Computed values

Crystal, Symmetry, System, Method, DOS within ~0.2 eV of E_F [states/eV per atom]
tetragonal Ga₂AgPt₃, "P4/mmm, No. 123", "(110) surface, 6.1 Å film", PBEsol, 0.346
NbPd2, I4/mmm, "(110) surface, 4.7 Å film", PBEsol, 0.923